Calculated properties

Crystal & Symmetry & Case & Theory & Result \\
\hline
Cd4S3Te & C2/m & - & GGA-PBEsol & DOS within ~0.2 eV of EF 0.123 states/eV per atom \\
Al4Ni3Ag & No. 115 & -0.8% uniaxial strain along [001] & EAM (force field) & atomic volume 14.9 Å^3/atom \\